Simulation summary

## HgZn₄Se₂S₂Te [Pm, no. 6]
r2SCAN results
volume per atom: 23.5 Å3/atom

## Co₅Pt₂ [C2/m, no. 12], (100) face, slab thickness = 8.0 Å
PBEsol+DMFT results
max. long-lived d moment (PM state): 1.680 Bohr magnetons
largest instantaneous d-electron local moment: 1.921 Bohr magnetons
quasiparticle mass enhancement 1/Z: 4.589

## YNbIr₂Sb₂ [Pmn2₁, no. 31]
rVV10 results
remark: doubtful: it includes the strain energy of another functional's geometry
enthalpy of formation: -0.66 eV per atom

## PuAs [Fm3̄m, no. 225], (110) face, slab thickness = 12.2 Å
r²SCAN+SOC results
total magnetic moment per atom: 2.42 μ_B/atom

## Sr₄IrO₆ [R3̄c, no. 167], Te_Ir, 1 out of 4
PBEsol results
total magnetization of the cell: 1 Bohr magnetons
maximum atom-resolved spin moment: 0.254 Bohr magnetons

## KO [Cmce, no. 64], (110) face, slab thickness = 9.6 Å
PBEsol+D3(BJ) results
ionisation energy: 2.24 eV

## Mg₂Cd₂S₃Te [R3m, no. 160]
MACE-MPA-0 (machine-learned potential) results
Voigt–Reuss–Hill shear modulus: 14.99 GPa
VRH-averaged elastic modulus E: 40.54 GPa
elastic constant C11: 69.53 GPa
elastic constant C12: 34.26 GPa
elastic constant C13: 30.95 GPa
elastic constant C33: 80.25 GPa

## GaAl2P2Sb [I-4m2]
HLE16 results
remark: doubtful
orientationally averaged effective hole mass (harmonic average): 0.290 m_0